With PBE0-D3(BJ) on r2SCAN+rVV10 geometries, we obtain for the reaction Si-O + CH3OH → Si-OCH3 + H-O of one molecule with one Si-O bond in amorphous organosilicate dielectric (SiCOH) averaging 0.67 methyl groups per silicon atom (simulated as Si$_{27}$C$_{18}$O$_{45}$H$_{54}$) (at one 1.62 Å bond picked as typical, with the attacked Si bonded to 4 O, and the leaving O to 2 Si at an angle of 139° to the bond) (remark: the same calculation in r2SCAN+rVV10 missed its lab check on reaction energies; the glass is a bond-switching model) a reaction energy relative to the gas-phase molecule and the pristine glass (negative = exothermic) of 0.08 eV.

With r2SCAN+rVV10, we obtain for P42/nmc tetragonal HfO$_{2}$, Sr on 9.38% of cation sites, compensating O vacancies on 4.69% of O sites (stress-free, one quasi-random Hf29Sr3O61 cell) (remark: the tetragonal cell is distorted, and is tetragonal only on average) a density ρ of 9.886 g/cm³ and an effective infrared-active mode frequency of 257 cm^-1.

Calculations on CH$_{2}$(ads) on PtSi(011) (b < a < c setting) with outermost Si layer with rev-vdW-DF2 yield a shortest C–Si bond length between adsorbate and surface of 1.82 Å, a shortest C–Pt bond length between adsorbate and surface of 2.31 Å and a C-H bond length of the adsorbed species of 1.09 Å.

With optB88-vdW//rev-vdW-DF2, we obtain for the reaction cyclo[C(CH2)CHCHCHCH]* + O* → cyclo[C(CH)CHCHCHCH]* + OH* on Rh(111) (remark: not checked against measurements) a ΔE$_{rxn}$ (species adsorbed separately) of 0.85 eV.

With rev-vdW-DF2, we obtain for scission of surface-bound OCCHCO into surface-bound CHCO and CO on Co(0001) a breaking C–C bond length in the transition state of 1.73 Å, an imaginary frequency of the transition state (magnitude, rigid slab) of 292 cm^-1, a net QTAIM charge on the adsorbate in the transition state of -0.96 e and a zero-point energy contribution to the forward activation barrier of -0.06 eV.

With RPBE on r2SCAN geometries, we obtain for Mn on Ti's site in TiAlN2 [I41/amd] (an ordered alloy) a μ(Mn) of 2.87 μB.

Calculations on a 6-atom Ag cluster on bare ZrN(100) (lowest flat-lying form) with r2SCAN+rVV10 yield a closest Ag···Ag contact within the cluster of 2.72 Å, a shortest adsorbate–N(surface) distance of 2.89 Å, a q$_{B}$(cluster) of -1.64 e, a μ$_{spin}$(cluster), Hirshfeld of 0.0 μB and an E$_{adh}$ (vs. isolated cluster at its as-adsorbed geometry, positive if bound) of 6.82 eV.

Calculations on wurtzite GaN doped with 25% Sc on the cation sites, with the dopants aligned in continuous columns along the c axis (stress-free, Ga36Sc12N48 cell, lowest unconstrained path found for polarization reversal in 48 formula units) with HSE06 on r2SCAN+rVV10 geometries yield a theoretical band gap (at the transition state) of 3.36 eV.

With ωB97M-V//ωB97X-D3(BJ), we obtain for gaseous OsCp (name: (cyclopentadienyl)osmium) (remark: a structure keeps a stray imaginary mode) an energy of the relaxed cation relative to the cation at the neutral geometry of -0.01 eV.

Calculations on (diisopropylamino)silane adsorbed on a-SiO$_{2}$ (4.1 OH/nm²) (1.45 nm² cell) with r2SCAN+rVV10 (remark: one patch of a glass that a learned potential made; the reference surface relaxed to a lower form; the slab has a lower form) yield an adsorption-induced change in cell dipole moment, positive with the positive end outward of -0.10 e Å, an adsorption-energy ZPE correction of 0.05 eV and an adsorption entropy ΔS$_{ads}$ at 250 °C and 1 bar, harmonic approximation of -217 J/(mol K).

Calculations on the reaction H(g) → H(surface) on initially unpassivated aluminum (111) surface with hydrogen adsorbed to an areal density of 3.6 atoms/nm² (0.83 nm² cell) with r2SCAN+rVV10 (remark: this method missed its lab check) yield a mean reaction energy between zero coverage and this coverage of -2.11 eV.

With RPBE//rev-vdW-DF2, we obtain for the splitting of adsorbed CO into adsorbed carbon and oxygen atoms on the molybdenum (110) surface already carrying 8.9 carbon atoms per square nanometer (1.12 nm² cell) (remark: the layer has a lower arrangement that the search missed; the surface itself rearranges; the layer rearranges into a higher form than its reference, and a lower one may exist; may include a further rebuilding of the surface; any barrier to entering the layer is left out) an apparent activation barrier, referenced to the gas-phase reactant of -0.91 eV.